First-principles data

Task: estimate the DFT (PBE) result for Ba2NiMoSe6 (Fm-3m) (at 6 GPa) (remark: doubtful).
Answer: spin polarisation near the Fermi level 19.90 % and largest spin moment on one atom 0.965 μB

Task: estimate the DFT (PBEsol) result for Ta2Cr3NbC6 (Pmmm).
Answer: spin polarisation near the Fermi level 39.67 % and largest spin moment on one atom 1.895 μB

Task: estimate the DFT (PBE) result for CoCd2TeO6 (Fm-3m) (at the lattice parameters of CoPb2TeO6).
Answer: spin polarisation near the Fermi level -93.11 % and largest spin moment on one atom 2.555 μB

Task: estimate the DFT-LDA result for V2W2Se7Te (P3m1) (remark: doubtful: the smearing may have much effect on the result).
Answer: spin polarisation near the Fermi level -8.87 % and largest spin moment on one atom 0.490 μB

Task: estimate the r2SCAN+rVV10 result for PtCrO2 (R-3m) (remark: not the ground state).
Answer: spin polarisation near the Fermi level -5.09 % and largest spin moment on one atom 2.855 μB

Q: What does TPSS give for Ba2RuTaO6 (Fm-3m) (remark: doubtful)?
A: The spin polarisation near the Fermi level is -90.71 % and the largest spin moment on one atom is 0.750 μB.

Q: What does PBE+D3(BJ) give for VMn3O8 (R-3m) (remark: doubtful: the average over energy may be far from the value at the Fermi level itself, and can even change the other way)?
A: The spin polarisation near the Fermi level is 32.82 %.

Q: What does optB88-vdW give for Ti2Cr2AlN3 (P63mc) (-3% (0001) biaxial strain) (remark: doubtful: a reported test of magnetic order or of stability may not show what is said of it)?
A: The spin polarisation near the Fermi level is 28.64 % and the largest spin moment on one atom is 2.219 μB.

Task: estimate the DFT-LDA result for Cr5Te8 (C2/m).
Answer: spin polarisation near the Fermi level 15.06 % and largest spin moment on one atom 2.607 μB

Task: estimate the DFT (PBE) result for Heusler TiCo2Sn (remark: doubtful: the average over energy may be far from the value at the Fermi level itself, and can even change the other way).
Answer: spin polarisation near the Fermi level 78.23 %

Q: What does DFT (PBEsol) give for Li8VO6 (R-3) (+0.75% (0001) biaxial strain) (remark: doubtful)?
A: The spin polarisation near the Fermi level is 99.66 %.

Task: estimate the DFT (PBE) result for MnFePd6 (Fm-3m) (at the lattice parameters of MnFeNi6) (remark: doubtful).
Answer: spin polarisation near the Fermi level 11.10 %

Q: What does DFT (PBE) give for TiCo (Pm-3m) (remark: doubtful)?
A: The spin polarisation near the Fermi level is 30.69 %.

Q: What does DFT (PBEsol) give for MnFeCo3Ni3 (P-4m2) (remark: doubtful: two programs disagree under PBEsol)?
A: The spin polarisation near the Fermi level is -3.40 %.

Q: What does DFT-LDA give for Ti3Co3Ge2Si (P-62m) (+0.5% (0001) biaxial strain)?
A: The spin polarisation near the Fermi level is 7.47 % and the largest spin moment on one atom is 0.221 μB.

Q: What does DFT (PBEsol) give for a two-dimensional crystal of VSn2S6 (under an in-plane biaxial strain of +1%)?
A: The spin polarisation near the Fermi level is 90.16 %, the largest spin moment on one atom is 0.929 μB, the energy relative to the unstrained cell is 1.590 meV/atom and the mean in-plane stress, positive in tension is 0.828 N/m.